DFT results

Crystal	System	Functional	Result
reactant complex of the gas-phase insertion Ni(tmeda)Cl2 + SiF2 → Ni(SiClF2)(tmeda)Cl	triplet; tmeda: tetramethylethylenediamine	ωB97X-D3(BJ)	Ni-Cl bond length (bond that breaks during the reaction) 2.25 angstrom; Mayer bond order for the nickel–chlorine bond that undergoes cleavage in the reaction 0.72; nickel–silicon distance for the bond that the reaction forms 2.29 angstrom; Ni-Si Mayer bond order (bond formed by the reaction) 0.86; silicon–chlorine distance for the bond that the reaction forms 3.55 angstrom; Si-Cl Mayer bond order (bond formed by the reaction) 0.02
intermediate complex in the ligand exchange NiCl2 + Ga(CH3)3 → Ni(CH3)Cl + Ga(CH3)2Cl in the gas phase	total spin 1, having the pre-existing bonds as well as the new ones	ωB97X-D3(BJ)	Ni-Cl bond length (bond that breaks during the reaction) 2.23 angstrom; Mayer bond order for the nickel–chlorine bond that undergoes cleavage in the reaction 0.70; Ga-C bond length (bond that breaks during the reaction) 2.24 angstrom; Mayer bond order for the gallium–carbon bond that undergoes cleavage in the reaction 0.43; nickel–carbon distance for the bond that the reaction forms 2.07 angstrom; Ni-C Mayer bond order (bond formed by the reaction) 0.70